First-principles data

Task: estimate the HSE06@PBE result for the (110) surface of chalcopyrite LiInTe2 (I-42d) (11.5 Å film).
Answer: theoretical smallest direct gap 2.356 eV
In experiments on bulk LiInTe2 (chalcopyrite, I-42d), the band gap is 1.46 eV.